OsIrAl2 (Fm-3m), spin-orbit: if heavy / derived from the Boltzmann equation for a metal (on r²SCAN's electron-phonon coupling, with PBEsol's spin-orbit correction) / electron thermal conductivity ke at room temperature: 97.00 W m-1 K-1